crystal	space group	case	theory	remark	result
tantalum trialuminide	I4/mmm, tetragonal	D022 structure, in compression along [001], other stresses relaxed	r2SCAN	not checked against measurements	ideal compressive strength (first peak of the true stress) 35.6 GPa; engineering compressive strain at the peak stress 14 %; ratio of the ideal strength to the Young's modulus 0.125
indium arsenide	F$\bar{4}$3m, cubic	in compression along [100], other stresses relaxed	PBEsol	not checked against measurements	ideal compressive strength (first peak of the true stress) 4.63 GPa; engineering compressive strain at the peak stress 20 %